Compound	Space group	Method	Formation energy referenced to the P2/m phases of LaYO3 and LuYO3 [meV atom⁻¹]
Y2LuLaO6	Pm, no. 6	SCAN	4.025